Computed values

Sn4SiC3 in P3m1
functional: r²SCAN
DOS within ~0.2 eV of EF: 0.298 states/eV per atom